Simulation summary

Within B3LYP, KCoO2 (P4/nmm) (-2% biaxial strain in the (001) plane) (remark: not the ground state) is found to have a minimum optical phonon frequency ω_min at the Γ point (imaginary modes negative) of 104.8 cm⁻¹.